First-principles data

Task: estimate the r²SCAN result for Sc4PAsBi2 (P2/m) (+1.8% shear strain between [010] and [001]).
Answer: softest optical mode frequency at q = 0 (negative if unstable) 71.06 1/cm

Task: estimate the PBEsol result for GeSi3 (Pmmn).
Answer: softest optical mode frequency at q = 0 (negative if unstable) 93.68 1/cm

Q: What does vdW-DF2 give for Ag2Sn3 (P-3m1)?
A: The softest optical mode frequency at q = 0 (negative if unstable) is 30.01 1/cm.

Task: estimate the r²SCAN result for ZrCu2Cd (Fm-3m).
Answer: softest optical mode frequency at q = 0 (negative if unstable) 131.2 1/cm

Q: What does HSE06 give for In3IrAu2 (P4/mmm) (on the lattice of Mg3IrAu2)?
A: The softest optical mode frequency at q = 0 (negative if unstable) is 58.06 1/cm.

Q: What does PBEsol give for C3Ge2Si (Imm2)?
A: The softest optical mode frequency at q = 0 (negative if unstable) is 177.1 1/cm, the lattice thermal conductivity at 300 K, averaged over x, y and z is 114.0 W m⁻¹ K⁻¹ and the average κ_L at 300 K (isotopically pure) is 142.4 W m⁻¹ K⁻¹.

Task: estimate the r²SCAN result for FeAlF5 (Immm).
Answer: softest optical mode frequency at q = 0 (negative if unstable) 26.83 1/cm

Q: What does optPBE-vdW give for Ca2Pd3Si (R-3m)?
A: The softest optical mode frequency at q = 0 (negative if unstable) is 73.29 1/cm.

Task: estimate the MACE-MPA-0 (machine-learned potential) result for IrPdCuAl (F-43m) (uniaxially strained by +0.5% along [110]).
Answer: softest optical mode frequency at q = 0 (negative if unstable) 138.6 1/cm

Task: estimate the PBEsol result for ScAlSi (Cmcm).
Answer: softest optical mode frequency at q = 0 (negative if unstable) 157.7 1/cm, electron-phonon interaction constant lambda 0.269 and electron mean free path λ (300 K) 11.63 nm

Q: What does BEEF-vdW give for Rb2AlF6 (P-3m1)?
A: The softest optical mode frequency at q = 0 (negative if unstable) is 59.35 1/cm.

Task: estimate the PBEsol result for Ga5N2As3 (I-4m2).
Answer: softest optical mode frequency at q = 0 (negative if unstable) 56.63 1/cm

Task: estimate the PBEsol result for ZrTi2AgN (P4/mmm) (under uniaxial strain of +2% in the [110] direction, other dimensions fixed).
Answer: softest optical mode frequency at q = 0 (negative if unstable) 115.5 1/cm

Q: What does MACE-MPA-0 (machine-learned potential) give for Ba2ScRuO6 (Fm-3m) (remark: not the ground state)?
A: The softest optical mode frequency at q = 0 (negative if unstable) is 111.1 1/cm.

Q: What does LDA give for CsScS2 (P63/mmc)?
A: The softest optical mode frequency at q = 0 (negative if unstable) is 54.88 1/cm.

Task: estimate the PBEsol result for ZnMoN2 (P63mc) (under biaxial strain of +3% in the (10-10) plane, other dimensions fixed).
Answer: softest optical mode frequency at q = 0 (negative if unstable) 51.30 1/cm